SrHg₂O₂Cl₂ (space group P2₁/c) by r2SCAN -> mean Bader charge (Sr) 1.66 e, mean Bader charge (Hg) 0.95 e, mean Bader charge (O) -1.04 e, mean Bader charge (Cl) -0.75 e
CaPtAl₁₁ (space group C2/m) by r2SCAN -> mean Bader charge (Ca) 1.34 e, mean Bader charge (Pt) -4.03 e, mean Bader charge (Al) 0.24 e